Simulation summary

| Compound | Symmetry | Case | Theory | Remark | Result |
|---|---|---|---|---|---|
| AlIn₂PAs₂ | P3m1 | Pb_In center (next to 1 As and 3 P), 1 in 8 | PBEsol0 | doubtful: the step to a band edge, which was taken from another method's bands, may not hold here | calculated gap between the highest occupied and lowest unoccupied levels 0.000 eV |
| Nb₄Ta₂AsP₅ | Cm | Nb_Ta⁰ center (site 2 of 2), 36-atom cell | HSE03 | - | calculated gap between the highest occupied and lowest unoccupied levels 0.091 eV |
| AgNO2 | Imm2 | neutral O vacancy, 32-atom cell | HSE06@PBE | - | calculated gap between the highest occupied and lowest unoccupied levels 1.295 eV; net spin magnetic moment per cell 2.001 μ_B; maximum atom-resolved spin moment 0.378 μ_B |
| TiSn3S7Se | Cm | Al substituting for Sn (next to 6 S), 1 in 6 | DFT (LDA) | - | calculated gap between the highest occupied and lowest unoccupied levels 0.000 eV |